DFT results

| Formula | Case | Functional | Remark | ¹⁷O QCC (C_Q) [MHz] | Electric field gradient asymmetry parameter |
|---|---|---|---|---|---|
| amorphous InGaZnO4 with a low mass density of 5.53 g cm⁻³ | O atom (bonded to 1 In and 2 Ga; 2.75 Å from the defect) at an O vacancy (charge +2; the missing O was bonded to 3 In and 1 Ga; nearest metals Ga at 2.1 Å, In at 2.3 Å, In at 2.6 Å, In at 2.6 Å and Ga at 3.3 Å) | r2SCAN meta-GGA | such values missed their lab check; a learned potential made the glass; includes a lasting rearrangement of the glass | 5.53 | 0.47 |